Calculations on gaseous NiCl2(NMe3) (name: dichloro(trimethylamine)nickel) with ωB97M-V//ωB97X-D3(BJ) (remark: the singlet is spin-contaminated, so the true gap is probably about twice this) yield a singlet–triplet electronic energy gap (ES − ET) of 0.49 eV.

Calculations on gaseous TaCl(NMe2)⁺ (triplet, cation of: chloro(dimethylamido)tantalum) with r2SCAN-D4//ωB97X-D3(BJ) (remark: the singlet is spin-contaminated, so the true gap may differ much; a ground state's spin is unsure) yield a singlet–triplet electronic energy gap (ES − ET) of 0.09 eV.

With ωB97M-V//ωB97X-D3(BJ), we obtain for gaseous TiCp(OH)2⁻ (triplet, anion of: (cyclopentadienyl)dihydroxotitanium) (remark: the singlet is spin-contaminated, so the true gap may differ much; a ground state's spin is unsure) a singlet–triplet electronic energy gap (ES − ET) of 0.10 eV.

Calculations on gaseous VS2⁻ (triplet, anion of: vanadium disulfide) with PBE0-D3(BJ)//ωB97X-D3(BJ) (remark: the singlet is spin-contaminated, so the true gap is probably about twice this) yield a singlet–triplet electronic energy gap (ES − ET) of 0.49 eV.

Calculations on gaseous RhClBr⁺ (triplet, cation of: bromochlororhodium) with r2SCAN-D4//ωB97X-D3(BJ) (remark: the singlet is spin-contaminated, so the true gap is probably about twice this; a ground state's spin is unsure) yield a singlet–triplet electronic energy gap (ES − ET) of 0.17 eV.

Calculations on gaseous Re(O)Me (name: methyloxorhenium) with r2SCAN-D4//ωB97X-D3(BJ) (remark: the singlet is spin-contaminated, so the true gap is probably about twice this) yield a singlet–triplet electronic energy gap (ES − ET) of 0.16 eV.

With ωB97M-V//ωB97X-D3(BJ), we obtain for gaseous Ta(NEtMe)2⁻ (triplet, anion of: bis(ethylmethylamido)tantalum) (remark: the singlet is spin-contaminated, so the true gap is probably about twice this; a ground state's spin is unsure) a singlet–triplet electronic energy gap (ES − ET) of 0.32 eV.

Calculations on gaseous IrI2⁻ (triplet, anion of: iridium diiodide) with B2GP-PLYP-D3(BJ)//ωB97X-D3(BJ) (remark: the singlet is spin-contaminated, so the true gap is probably about twice this) yield a singlet–triplet electronic energy gap (ES − ET) of 0.42 eV.

Calculations on gaseous RhCp(NH3) (name: ammine(cyclopentadienyl)rhodium) with ωB97M-V//ωB97X-D3(BJ) (remark: the singlet is spin-contaminated, so the true gap is probably about twice this) yield a singlet–triplet electronic energy gap (ES − ET) of 0.24 eV.

With ωB97M-V//ωB97X-D3(BJ), we obtain for gaseous MoF4 (name: molybdenum tetrafluoride) (remark: the singlet is spin-contaminated, so the true gap is probably about twice this) a singlet–triplet electronic energy gap (ES − ET) of 0.36 eV.

With r2SCAN-D4//ωB97X-D3(BJ), we obtain for gaseous TiH3⁻ (triplet, anion of: titanium trihydride) (remark: the singlet is spin-contaminated, so the true gap is probably about twice this) a singlet–triplet electronic energy gap (ES − ET) of 0.27 eV.

With ωB97M-V//ωB97X-D3(BJ), we obtain for gaseous RhMeF⁻ (triplet, anion of: fluoro(methyl)rhodium) (remark: the singlet is spin-contaminated, so the true gap is probably about twice this) a singlet–triplet electronic energy gap (ES − ET) of 0.37 eV.